First-principles data

At the DFT-HSE06 level, fluorine interstitial defect in amorphous In-Ga-Zn oxide of metal composition In:Ga:Zn = 1:1:2 (site of a threefold-coordinated fluoride anion at charge -1, F bound to Zn at 2.03 and 2.14 Å and In at 2.20 Å, EF at the bottom of the conduction band, ½F2 reference) (remark: a learned potential made the glass; not checked against measurements; one site in one model) shows a formation energy (charge -1) of -3.79 eV.
According to r2SCAN+rVV10, the etch step (*Si)SiH(OH)2 + HCl(g) → *SiH + SiHCl(OH)2(g) (HCl breaking the last Si-Si back bond) on H-covered Si(111) with one adatom bound to each topmost Si (lateral cell size: 1.15 nm²) (remark: this method missed its lab check on barriers) has an activation barrier (from the adsorbed state) of 1.20 eV, a transition-state energy (relative to the separated reactants) of 0.90 eV and a reverse barrier (from the adsorbed products) of 2.01 eV.